DFT results

Crystal & Space group & Functional & Remark & Net magnetic moment [μB/atom] \\
\hline
monoclinic vanadium tungsten oxide (VW8O25) & P2, No. 3 & DFT (r2SCAN) & the magnetic order is undecided & 0.04 \\
orthorhombic lead cadmium iodide (PbCdI4) & Pnma, No. 62 & r²SCAN+rVV10 & - & 0.00 \\
trigonal AlMgNaB26C6N20 & P3, No. 143 & DFT (r2SCAN) & - & 0.00 \\
Y3Zr2InSn2 & Cmcm & DFT (r2SCAN) & - & 0.00 \\
monoclinic N3H12Zn5In2F15 & C2, No. 5 & DFT (r2SCAN) & - & 0.00 \\
scheelite-type lutetium orthovanadate & I41/a, No. 88 & DFT (r2SCAN) & - & 0.00 \\
hexagonal Al2GeC & P63/mmc, No. 194 & DFT (r2SCAN) & - & 0.00 \\
tetragonal La3ScMo8Al16 intermetallic & I4/mmm, No. 139 & DFT (r2SCAN) & - & 0.00 \\
triclinic thallium lanthanum gallium nitride (TlLa8Ga3N12) & P-1, No. 2 & r²SCAN+rVV10 & - & 0.00 \\
trigonal scandium zirconium mercury boride (ScZrHgB3) & P-3m1, No. 164 & DFT (r2SCAN) & - & 0.00 \\
Ta17S2 & I4/mmm & r²SCAN+rVV10 & - & 0.00 \\
hexagonal barium beryllium oxide (BaBe3O4) & P-62c, No. 190 & DFT (r2SCAN) & - & 0.00 \\
monoclinic Ba5Ru2O11 & C2/c, No. 15 & r²SCAN+rVV10 & - & 0.00 \\
Ti19N20 & Pmmm & DFT (r2SCAN) & - & 0.00 \\
tetragonal thulium nickel phosphide (TmNi2P2) & I4/mmm, No. 139 & DFT (r2SCAN) & 4f moments left out & 0.00 \\
orthorhombic PbGe24Si11O72 & P222, No. 16 & DFT (r2SCAN) & - & 0.00 \\